| formula | symmetry | functional | density ρ [g/cm^3] | mean nearest-neighbour distance [Å] | cell parameter a [Å] | lattice constant b [Å] | c-axis lattice parameter [Å] | β angle of the conventional unit cell [°] |
|---|---|---|---|---|---|---|---|---|
| Pd2Ni3B2 | C2/m, #12 | DFT-r2SCAN | 9.447 | 2.073 | 8.301 | 2.940 | 6.465 | 113.8 |